At the r²SCAN+rVV10 level, C24H26N4O6S2 (space group P-1) shows a mean electron effective mass of 19.00 m_e.

According to r²SCAN+U, KSrUBr6 (space group P-31c) has a mean electron effective mass of 17.00 m_e.

At the DFT (r2SCAN) level, BaSeO4 (space group Pnma) shows a mean electron effective mass of 0.58 m_e.

According to DFT (r2SCAN), NaLuPdO3 (space group C2/m) has a mean electron effective mass of 0.56 m_e.

At the r²SCAN+rVV10 level, iron(II) sulfide (space group Cmme) shows a mean electron effective mass of 1.50 m_e.

At the r²SCAN+U level, Ti9O17 (space group P-1) shows a mean electron effective mass of 2.90 m_e.

At the r²SCAN+rVV10 level, CsKPtH2 (space group R3m) shows a mean electron effective mass of 0.75 m_e.

At the r²SCAN+rVV10 level, K3La2ErSe6 (space group C2/m) shows a mean electron effective mass of 0.63 m_e.